Calculated properties

optB88-vdW//rev-vdW-DF2 run on cyclo[C(CC)CCHCHCHCH]* → cyclo[CCCHCHCHCH]* + C2* on the Mo(111) surface (remark: the same calculation in rev-vdW-DF2 missed its lab check) finished: activation barrier relative to the adsorbed reactant = 0.77 eV
HSE06 ΔSCF on r2SCAN geometries run on In-Ga-O in the amorphous phase (In:Ga at. ratio 2:1), O atom (neighbours Ga at 1.91 Å (which has 5 O), In at 2.23 Å (6 O), In at 2.47 Å (6 O), In at 2.50 Å (6 O), In at 2.52 Å (5 O); 2.79 Å from the defect) at interstitial H (charge -1; as H on metal; nearest metals In at 1.8 Å, In at 2.2 Å, Ga at 2.3 Å, In at 2.6 Å and Ga at 3.5 Å) (remark: not checked against measurements; a learned potential made the glass; usually not the lowest form at this charge; without the cell's charged background, about 0.2 eV higher per unit of positive charge) finished: oxygen 1s core-level binding energy minus its mean value in the film without defects = -0.26 eV
r2SCAN on r2SCAN+rVV10 geometries run on bare Si(100), with buckled dimers (p(2×2)), Cl atom (bonded to Si of the surface) of reacted ClF3 (split into Cl (on Si) and 3 × F (on Si)), coverage 0.85 per nm² (remark: other products may be lower) finished: ground-state q_Bader(Cl) = -0.74 e, final-state Bader charge of Cl, including the core-hole charge = -0.01 e, number of electrons gained by the adsorbate on core-hole formation from Bader analysis, which overestimates the charge transfer = 0.25
scalar-relativistic CCSD(T) run on two-atom system of uncharged Al and Cd in free space, unrestricted formalism, lowest electronic state obtained (remark: unlike r2SCAN's) finished: net number of unpaired electrons at 1.5 Å = 1
transition-state theory on HSE06-D3(BJ)//r2SCAN+rVV10 run on hydroxylated monoclinic HfO2(-111), with 2.3 terminal OH and 2.3 bridging OH per nm², reaction O-H* + HfCl4 → O-HfCl3* + HCl, 1.31 nm² cell, gas at 10 Pa (remark: r2SCAN+rVV10 missed its lab check on sticking probabilities; the saddle may be that of another motion; with estimated vibrations) finished: log10(net TOF / s⁻¹) at 150 °C, without competing reactions = 2.4, log10(net TOF / s⁻¹) at 250 °C, without competing reactions = 4.1, log10(net TOF / s⁻¹) at 350 °C, without competing reactions = 4.1, log10(net TOF / s⁻¹) at 450 °C, without competing reactions = 4.0
PBEsol on r2SCAN+rVV10 geometries run on rock-salt MgO, stress-free, space group Fm-3m, pseudocubic axes a ≤ b ≤ c (remark: not checked against measurements) finished: average BEC of Mg along a = 1.96 e, average Born dynamical charge of Mg along b = 1.96 e, average Born effective charge of Mg along the c axis = 1.96 e, average BEC of O along a = -1.96 e, average Born dynamical charge of O along b = -1.96 e, average Born effective charge of O along the c axis = -1.96 e
ωB97M-V/SMD//B3LYP-D4 run on intermediate in the aqueous oxidation of the Ge-Si bond of GeH2(SiH3)-SiH3 (a cluster model of SiGe) by HO2⁻, 2 further explicit waters, etchant at 1 mol/L, multistep oxidation; at this point: with the bond whole finished: WBI of the Ge–Si bond to the leaving group = 0.69, intrinsic atomic orbital (IAO) charge on the Ge center = -0.14 e, q_IAO(leaving Si) = 0.72 e
r2SCAN on HSE06 geometries run on zinc(II) oxide (ZnO), N on the O site, charge 0, spin 1/2, about Cs symmetry, nucleus: N with 4 Zn at 1.96 to 2.01 Å, part of the defect and with the most spin (remark: its structure isn't quite that of the measured centre; in a test radical the isotropic part was over 25% off the all-electron value) finished: ¹⁴N isotropic hyperfine coupling constant = 39.9 MHz, dipolar hyperfine coupling T of ¹⁴N (A∥ = A_iso + 2T) = 28.6 MHz
scalar-relativistic PBE0 run on two-atom system of uncharged Li and Si in free space, lowest electronic state found, relative to the separated-atom limit (remark: not checked against measurements) finished: interatomic potential at 0.6 Å = 90.70 eV, interatomic potential at 0.7 Å = 54.94 eV, interatomic potential at 0.8 Å = 34.88 eV, interatomic potential at 0.9 Å = 23.25 eV, interatomic potential at 1 Å = 16.15 eV, interatomic potential at 1.1 Å = 11.55 eV
PBE0-D3(BJ)//ωB97X-D3(BJ) run on the gas-phase dissociative electron attachment e⁻ + AlH(nBu) → AlH⁻ + nBu (remark: not checked against measurements) finished: minimum energy thermochemically required for the reaction at 0 K = 1.56 eV
r2SCAN meta-GGA run on non-crystalline InGaZnO₄ formed by cooling at 270 kelvin per picosecond, O atom (bonded to 3 Ga; 3.40 Å from the defect) at interstitial H (charge -1; as H on metal; nearest metals Ga at 1.6 Å, Zn at 2.5 Å, Zn at 2.8 Å, Ga at 3.1 Å and Ga at 3.2 Å) (remark: such values missed their lab check; a learned potential made the glass; usually not the lowest form at this charge) finished: electric quadrupole coupling constant C_Q of the O-17 nucleus = 6.44 MHz, asymmetry parameter η of the electric field gradient tensor = 0.35
ωB97X-D3(BJ) run on gas-phase protolysis Pt(MeCp)(CH3)3 + N2H4 → Pt(NH2NH)(CH3)3 + MeCpH, MeCpH: 1-methylcyclopentadiene finished: distance between the newly bonded Pt and N atoms in the first product = 2.06 Å, Mayer bond order of the first product's new platinum–nitrogen bond = 0.97, first product's Hirshfeld charge on platinum = 0.51 e, interatomic distance R(H-C) of the newly created bond in the second product = 1.11 Å, H–C Mayer bond order in the second product (new bond) = 0.92
r2SCAN+rVV10 on rev-vdW-DF2 geometries run on bare rutile TiO2(110), ordered monolayer of the phosphonic acid C12H27O3P (R-PO(OH)2 → RPO3H* + H*, R = dodecyl, H* on a surface anion), 5.23 × 10¹⁴ molecules/cm², 2 per cell (remark: not checked against measurements; sensitive to the slab's thickness; not every molecule is bonded to the surface; protons moved, so the layer isn't quite the equation's product) finished: per-molecule reaction energy ΔE_r (from the uncoated surface and gaseous reactant, ΔE_r < 0 favorable) = -3.00 eV
HSE06 hybrid DFT run on CaPtIn [Pnma], r2SCAN structure, axes b < a < c finished: v_F (Fermi-surface average) = 7.70 ×10⁵ m/s
HSE06 hybrid DFT run on zinc telluride (ZnTe), Li on the Zn site (remark: not checked against measurements) finished: maximum stable charge state, q_max = 0.00 e, q_min (lowest stable charge state) = -1 e
B2GP-PLYP-D3(BJ)//ωB97X-D3(BJ) run on Ru(CO)₂ + PF₃ dissociation channel of the isolated Ru(CO)₂(PF₃) molecule (remark: not checked against measurements) finished: D_0 = 1.70 eV
PBEsol ΔSCF on r2SCAN+rVV10 geometries run on H:Si₀.₅Ge₀.₅(100)-(2×1) with both atoms of every dimer singly H-terminated, Ga atom (in C2H6Ga; bonded to 2 C, and to Ge of the surface) of reacted GaMe3 (split into C2H6Ga (on Ge) and CH3 (on Si)), surface coverage 0.82 nm⁻² (remark: its lab check passed, but had no case like this; one random arrangement of the alloy; its calibration, in a metal, may not carry over; other products may be lower) finished: Ga 2p3/2 core ionization energy (relative to the vacuum level of the surface with no adsorbate, calibrated using one experimental peak) = 1121.87 eV
PBEsol ΔSCF on r2SCAN+rVV10 geometries run on amorphous SiO₂ with 4.1 Si-CH₃ groups/nm², C atom (in a molecule with no bond to the surface; bonded to 3 H and C; one of 4 alike) of intact adsorbed Zr(NEtMe)4, surface coverage 0.69 nm⁻² (remark: not checked against measurements; one small patch, and a learned potential made the glass) finished: core-level C 1s binding-energy shift (relative to C bonded to 3 H and C in gaseous Zr(NEtMe)4) = -0.84 eV
r2SCAN+rVV10 run on CH₄/Cu(100), clean surface, molecular adsorption, coverage 0.99 nm⁻² (remark: this method missed its lab check) finished: ΔE_ads (negative means binding) = -0.17 eV
LAK on r2SCAN geometries run on amorphous indium gallium zinc oxide with an atomic ratio of In:Ga:Zn = 1:1:2, In atom (neighbours O at 2.06, 2.08, 2.19 and 2.43 Å; nearest metal Zn at 3.11 Å; 2.04 Å from the defect) with the most spin in its sphere at an O vacancy (charge +1; the missing O was bonded to 1 In and 2 Zn; nearest metals Zn at 1.9 Å, In at 2.0 Å, Zn at 2.4 Å, Zn at 2.8 Å and In at 3.4 Å) (remark: not checked against measurements; a learned potential made the glass; the isotropic part lacks core polarization; this form is never the stable one in HSE06) finished: Fermi contact term for ¹¹⁵In = 2678 MHz, principal value of A(¹¹⁵In) with the smallest magnitude = 2599 MHz, ¹¹⁵In HFCC (intermediate-magnitude principal component) = 2605 MHz, A_max(¹¹⁵In) (hyperfine principal value of largest magnitude) = 2831 MHz
scalar-relativistic MP2 run on two-atom system of uncharged Nb and Ru in free space, lowest electronic state found, relative to the separated-atom limit (remark: not checked against measurements; far from CCSD(T), as second order isn't enough) finished: interatomic potential at 1.4 Å = 13.22 eV, interatomic potential at 1.5 Å = 2.862 eV, interatomic potential at 1.6 Å = -3.375 eV
r2SCAN+rVV10 run on Al on S's site in free-standing monolayer 2H-MoS2 (remark: not checked against measurements) finished: formation energy when neutral (from fcc Al and α-S) = 3.74 eV
RPBE + transition-state theory with r2SCAN vibrations run on Al3Sc [Pm-3m], 0.2 at.% excess Al (remark: the same calculation in r2SCAN missed its lab check on diffusion in compounds; a lower path may exist) finished: Arrhenius activation energy of the Sc net-transport diffusion coefficient (not the tracer one) at 300 °C = 3.15 eV, log₁₀(D / cm² s⁻¹) for net Sc transport at 100 °C (non-tracer) = -43.5, log₁₀(D / cm² s⁻¹) for net Sc transport at 300 °C (non-tracer) = -28.6, log₁₀(D / cm² s⁻¹) for net Sc transport at 400 °C (non-tracer) = -24.5
scalar-relativistic ωB97M-V run on two-atom system of uncharged B and Ne in free space, lowest electronic state found, relative to the separated-atom limit (remark: not checked against measurements) finished: interatomic potential at 0.05 Å = 10372.0 eV, interatomic potential at 0.07 Å = 6650.6 eV, interatomic potential at 0.1 Å = 3994.3 eV, interatomic potential at 0.125 Å = 2816.6 eV, interatomic potential at 0.15 Å = 2071.1 eV, interatomic potential at 0.2 Å = 1224.1 eV
harmonic transition-state theory on rev-vdW-DF2 run on SiN* → N* + Si* on Rh(211) (remark: this method missed its lab check on barriers) finished: lg(k_fwd/s⁻¹) at 200 °C = 5.0, lg(k_fwd/s⁻¹) at 300 °C = 6.4, lg(k_fwd/s⁻¹) at 400 °C = 7.4, lg(k_rev/s⁻¹) at 300 °C, site-normalised, unit coverages = 1.1
r2SCAN+rVV10 on rescaled r2SCAN geometries run on tantalum mononitride (TaN) [P6̄m2], bound He–vacancy pair, with the vacancy on the Ta site, (remark: not checked against measurements) finished: common logarithm of the vacancy content per matrix atom that puts half of the He in He–vacancy complexes at 100 °C = -57.0, common logarithm of the vacancy content per matrix atom that puts half of the He in He–vacancy complexes at 400 °C = -31.9, common logarithm of the vacancy content per matrix atom that puts half of the He in He–vacancy complexes at 800 °C = -20.4
scalar-relativistic LDA run on two-atom system of uncharged Ta and Tl in free space, lowest electronic state found, relative to the separated-atom limit (remark: not checked against measurements; lacks spin-orbit coupling, which matters here) finished: interatomic potential at 2 Å = 2.732 eV, interatomic potential at 2.2 Å = -0.252 eV, interatomic potential at 2.4 Å = -1.772 eV, interatomic potential at 2.6 Å = -2.411 eV
r2SCAN ΔSCF run on hafnium orthosilicate (HfSiO₄) [I4₁/amd], N on the O site, charge -1, atom: O with 1 Si at 1.64 Å and 2 Hf at 2.06 to 2.30 Å, 2.5 Å from the defect (remark: such values missed their lab check) finished: O 1s core-level binding energy shift from the defect-free crystal = -0.71 eV, initial-state contribution to the O 1s core-level shift relative to the perfect crystal = -0.60 eV, final-state relaxation contribution to the O 1s BE shift from the perfect-lattice value = -0.11 eV
HISS run on Ge dangling bond back-bonded to three Ge atoms near the nitrided GeO₂/Ge(001) interface, 0.9 Å into the Ge from interface 1, total charge 0, reaction: Ge• + H2 → Ge-H + H (remark: one path at one site in one model; the released atom ends up bonded, not free; not checked against measurements) finished: energy of the reaction-path starting point relative to the neutral dangling bond and H₂ at infinite separation = 0.27 eV, TS energy referenced to the separated reactants, neutral dangling bond and gas-phase H₂ = 1.42 eV, reaction energy ΔE_r with non-interacting reactants and non-interacting products = 1.38 eV
r2SCAN+rVV10 run on clean W(110), reaction Mo(CO)6 → Mo(CO)5* + CO* at a full inhibitor layer of N,N-dimethylaniline (bound by PhNMe2 → C8H10N* + ½ H2; 2.0 per nm²), less one molecule per cell,, 1.48 nm² supercell (remark: not checked against measurements; other bonds change too) finished: reaction energy from the separated reactants to the adsorbed products = -5.46 eV
scalar-relativistic Hartree-Fock run on two-atom system of uncharged Si and Sc in free space, lowest electronic state found, relative to the separated-atom limit (remark: not checked against measurements) finished: interatomic potential at 0.45 Å = 915.1 eV, interatomic potential at 0.5 Å = 681.1 eV, interatomic potential at 0.6 Å = 408.6 eV, interatomic potential at 0.7 Å = 267.9 eV, interatomic potential at 0.8 Å = 182.2 eV, interatomic potential at 0.9 Å = 121.4 eV
RPBE//rev-vdW-DF2 run on the reaction SiH3I* → SiH2I* + H* on Ni-terminated δ-Ni2Si(100) (axes b < a < c) (remark: it probably has a faster way to split) finished: activation barrier relative to the adsorbed reactant = 0.01 eV, saddle-point energy with respect to the gaseous reactant = -1.37 eV